{"compound": "OH-terminated amorphous SiO₂ (4.1 OH nm⁻²)", "system": "O atom (in a molecule with no bond to the surface; bonded to H and O; donating an H bond to O; one of 2 alike) of intact adsorbed H2O2, adsorbed at a surface density of 0.69 × 10¹⁴ per cm²", "method": "r2SCAN ΔSCF on r2SCAN+rVV10 geometries", "remark": "its lab check passed, but had no case like this; one small patch, and a learned potential made the glass; the surface is metastable, as it has a lower form; less sure, as electrons probably drifted into a level that the hole pulls down", "O 1s core-electron binding energy (CEBE) from the adsorbate-free substrate's vacuum level on a scale anchored to one measured line [eV]": 540.03, "ΔE_B(O 1s) relative to the substrate line [eV]": 1.83, "O 1s XPS shift due to final-state effects, measured from the substrate's own peak [eV]": 0.60}